We ran GGA-PBEsol on SrPtAl2 in P21/m and found that its vt (polycrystal) is 2.420 km s⁻¹ and its θD from the mean sound velocity is 287.0 K.

When PuIn2 in Cmmm (+1.5% biaxial strain in the (100) plane) is calculated with HSE (remark: not the ground state; doubtful: the result may have an error that comes from the set-up or the analysis), the largest atomic spin magnetic moment is 5.027 μB.

When In3Cu2Co2Sb3 in P3m1 is calculated with GGA-PBEsol, the formation energy from the elements is 0.0 eV per atom.

We ran r²SCAN+D3(BJ) on GaAlSe2 in P-6m2 (using the GaAlTe2 cell parameters) and found that its bulk modulus K is 6 GPa.

We ran rVV10 on Pb7SiC4 in P3m1 and found that its electronic density of states near the Fermi level (within about 0.4 eV) is 0.354 states/eV per atom.

We ran SCAN on Mn4ZnGaC2 in P-6m2 and found that its electronic density of states near the Fermi level (within about 0.2 eV) is 0.358 states/eV per atom, its spin polarisation of the electronic states near the Fermi level is -29.65 % and its largest atomic spin magnetic moment is 2.698 μB.

When FeIrNiGa in F-43m is calculated with HSE12s, the electronic density of states near the Fermi level (within about 0.2 eV) is 0.179 states/eV per atom, the spin polarisation of the electronic states near the Fermi level is 23.00 % and the largest atomic spin magnetic moment is 3.854 μB.

When AuCd2AlTe4 in I-42m is calculated with HSE, the average volume per atom is 33 Å³ per atom.

When RaIrPdSe6 in P-6m2 is calculated with HSE, the calculated electronic band gap is 0.0 eV.

When Lu3SnC in Pm-3m is calculated with GGA-PBEsol, the Hill-averaged Poisson ratio is 0.192, the aggregate compressional wave velocity VP is 4.338 km s⁻¹, the vt (polycrystal) is 2.678 km s⁻¹ and the θD from the mean sound velocity is 320.6 K.

We ran PBEsol+DMFT on Zr2OsCo in R-3m ((110) biaxial strain, ε∥ = +3%, ε⊥ = 0) (remark: not the ground state) and found that its largest persistent d-electron local moment in the paramagnet is 0.833 μB, its max. instantaneous d moment is 1.586 μB and its quasiparticle mass enhancement is 2.300.

We ran HSEsol on Rh3Tl4 in R-3m and found that its electronic density of states near the Fermi level (within about 0.2 eV) is 0.575 states/eV per atom.